Simulation summary

GaSb$_{2}$BBi$_{4}$ (P3m1, #156) was studied in PET-OMat-S (machine-learned potential), where its formation enthalpy equals 0.4 eV atom⁻¹. ZnSiN2 (P21/c) was studied in PBE (remark: doubtful), where its formation enthalpy equals -0.7 eV atom⁻¹. Within WC, MgGeO2 (P4/nmm) (remark: doubtful: it includes the strain energy of another functional's geometry) is found to have a formation enthalpy of -1.7 eV atom⁻¹. Cs$_{2}$GeF$_{6}$ (caesium hexafluorogermanate) (Fm$\bar{3}$m, #225) was studied in PBE+D3, where its formation enthalpy equals -2.9 eV atom⁻¹.